First-principles data

## monoclinic HfO2 in P21/c, La on Hf's site next to N on O's site, charge -1, spin 1/2, on the O site with 4 Hf at a mean 2.20 Å, about C1 symmetry, nucleus: O with 2 Hf at 1.97 to 2.05 Å and 1 La at 2.23 Å, 4.45 Å from the atom with the most spin
HSE results
remark: this charge is never the stable one
p-projected spin magnetization within the atom's PAW sphere: 0.014 electrons